Calculated properties

LiSrSb [P6₃/mmc, #194] by DFT-PBEsol → hole mass (harmonic mean over directions) 0.176 m_e, shear modulus (Hill average) 29.34 GPa, Young's modulus (Hill average) 69.11 GPa, elastic constant C11 84.46 GPa, elastic constant C12 15.22 GPa
Ra₂YAsO₆ [Fm3̄m, #225] by BEEF-vdW (remark: doubtful) → hole mass (harmonic mean over directions) 1.749 m_e